Calculated properties

With PBEsol, we obtain for diffusion of the pair of substitutional As and a vacancy on Si sites along the coincidence interface of tetragonal MoSi2(110) with Ta-terminated WC-type TaN(0001) (matched at 4:9 surface cells, rotated by 0.1°, TaN strained by 2.8% and 2.5%) (remark: the same calculation in r2SCAN missed its lab check; an idealized interface) a segregation energy from the same defect in bulk MoSi2 (negative if bound) of -1.27 eV.
Calculations on diffusion of the pair of substitutional Cu and a vacancy on Si sites along the (114)[1-10] symmetric tilt grain boundary in C11b MoSi2 with PBEsol (remark: not checked against measurements) yield a segregation energy from the same defect in bulk MoSi2 (negative if bound) of -3.78 eV.